formula & space group & case & method & remark & result \\
\hline
fluorinated wurtzite ZnO(10-10) (F coverage 11.9 nm⁻²) & - & C atom (in C2H6Ga; bonded to 3 H and Ga; one of 2 alike) of reacted GaMe3 (split into C2H6Ga (on F and O) and CH3 (on Zn)), coverage 0.75 per nm² & HSE06 ΔSCF on r2SCAN+rVV10 geometries & not checked against measurements; the surface is metastable, as it has a lower form; other products may be lower & C 1s CLS (ref.: C bonded to 3 H and Ga in GaMe3 gas) 0.30 eV \\
NiSi2 & Fm-3m & free-standing 1.24 nm thick (111) film, 12 atomic layers, both faces Si-terminated and cut 0.78 Å above the next Ni layer, with 8 N atoms/nm² adsorbed in an ordered layer on the top face & r²SCAN & the adsorbed layer is unstable against desorbing as molecules & relaxed interlayer distance between layers 1 and 2 from the top 1.137 angstrom; relaxed interlayer distance between layers 2 and 3 from the top 0.829 angstrom; relaxed interlayer distance between layers 3 and 4 from the top 1.457 angstrom \\